Computed values

LiAl(CO$_3$)$_2$ (C2/c)
functional: r2SCAN+rVV10
bulk modulus: 85 GPa